InScO₃ (space group C2/m), in the unit cell of InGaO₃ / mBJ / calculated smallest direct gap: 5.167 eV